Ag3Mg2BiO6 [C2/m] / HSE06 hybrid DFT / ΔEf: -1.24 eV atom⁻¹
Sc2RuSn [P4/mmm] / DFT-LDA (remark: doubtful: it includes the strain energy of another functional's geometry) / ΔEf: -0.66 eV atom⁻¹
TlIn4I4Br [Immm] / PET-MAD-S 1.6 (machine-learned potential) / ΔEf: -0.71 eV atom⁻¹
IrCo4 [R-3m] / r2SCAN+rVV10 (remark: doubtful: it includes the strain energy of another functional's geometry) / ΔEf: 0.05 eV atom⁻¹
NaGe2H3O5 [P1] / r2SCAN meta-GGA / ΔEf: -1.25 eV atom⁻¹
InGa5P6 [P-4m2] / DFT (PBEsol) / ΔEf: -0.36 eV atom⁻¹
Y2N [R-3m] / HSE06 hybrid DFT / ΔEf: -1.17 eV atom⁻¹
Mo2AlRh [P4/mmm] / MS2 (remark: doubtful: it includes the strain energy of another functional's geometry) / ΔEf: -0.23 eV atom⁻¹
K3Na3SbAs2H3 [R3] / r2SCAN meta-GGA / ΔEf: -0.42 eV atom⁻¹
Sn2Se3 [R-3m] / rVV10 / ΔEf: -0.37 eV atom⁻¹
Sr5Bi2O2 [P4/mmm] / mBEEF / ΔEf: -1.86 eV atom⁻¹
MgCdGe2As4 [I-4] / PET-OMat-S (machine-learned potential) / ΔEf: -0.17 eV atom⁻¹
ordered Cd2Sn0.5Si0.5O4 [P2/m] / SevenNet-0 (machine-learned potential) / ΔEf: -1.49 eV atom⁻¹
ZnHg5Se4Te2 [P3m1] / DFT-LDA / ΔEf: -0.19 eV atom⁻¹
La2AlTe [P4/mmm] / HSE06 hybrid DFT / ΔEf: -1.01 eV atom⁻¹
ordered Rb1.5K0.5S [P-4m2] / SCAN+rVV10 / ΔEf: -1.26 eV atom⁻¹
Sc6AlN7 [I4/mmm] / PET-OMAD-S (machine-learned potential) / ΔEf: -1.95 eV atom⁻¹
YScIn2N4 [C2/m] / RPA@r2SCAN / ΔEf: -0.93 eV atom⁻¹
Y2H2TeSe3 [Pm] / rVV10 / ΔEf: -1.03 eV atom⁻¹
TlZnRhI6 [P312] / r2SCAN+D3(BJ)-ATM+SOC / ΔEf: -0.68 eV atom⁻¹
Ti3Mo2Zr3C8 [P3m1] / DFT (PBEsol) / ΔEf: -0.01 eV atom⁻¹
ZrPtGa [P63/mmc] / DFT (PBEsol) / ΔEf: -0.96 eV atom⁻¹
TaRhAu2 [P4/mmm] / r2SCAN meta-GGA / ΔEf: 0.03 eV atom⁻¹
Ti2Pb [Cmcm] / HSE06 hybrid DFT (remark: doubtful: it relaxed to a cell whose proportions differ from the given one's by over 8%) / ΔEf: -0.07 eV atom⁻¹
ordered Ta0.75Nb0.25Pd2 [C2/m] / PET-OMat-S (machine-learned potential) / ΔEf: -0.46 eV atom⁻¹
ordered V2In0.5Al0.5C [P-6m2] / DFT (PBEsol) / ΔEf: -0.50 eV atom⁻¹
ordered Ta0.5Nb0.5N [P-62m] / PET-OMAD-S (machine-learned potential) / ΔEf: -1.36 eV atom⁻¹
Cu2ZnSnSeTe3 [Cm] / r2SCAN-L (remark: doubtful: it includes the strain energy of another functional's geometry) / ΔEf: -0.29 eV atom⁻¹
RbK2LaCl6 [R3] / MS0 / ΔEf: -2.33 eV atom⁻¹
Ga2Sb [P63/mmc] / r2SCAN meta-GGA / ΔEf: 0.17 eV atom⁻¹
BeZnS2 [Pmc21] / r2SCAN meta-GGA / ΔEf: -1.08 eV atom⁻¹
TaZr3CN3 [P4mm] / HSE06 hybrid DFT / ΔEf: -1.45 eV atom⁻¹